Computed values

r2SCAN+U run on NaLi3MoO5 [P-1], (001)-oriented surface finished: surface energy = 0.61 J/m²
r2SCAN+rVV10 run on CsLaTe2 [R-3m] finished: calculated least direct gap = 2.33 eV
DFT-r2SCAN run on Ti12Si17As7 [Amm2] finished: volume = 15.0 Å³ per atom
r2SCAN+rVV10 run on I-Cu2MoS4 [I-42m] finished: formation energy = -0.52 eV per atom